{"formula": "dipolar dissociation (DD) channel e⁻ + SnH₃Cl → Cl⁻ + [SnH₃]⁺ + e⁻ (gas phase)", "xc": "ωB97M-V//ωB97X-D3(BJ)", "remark": "not checked against measurements", "thermodynamic threshold (T = 0 K) [eV]": 7.94}
{"formula": "the gas-phase dissociative electron attachment e⁻ + CF3CF2CH3 → CH3CFCF3⁻ + F", "case": "parent molecule: 1,1,1,2,2-pentafluoropropane", "xc": "ωB97M-V//ωB97X-D3(BJ)", "remark": "not checked against measurements", "thermodynamic threshold (T = 0 K) [eV]": 3.78}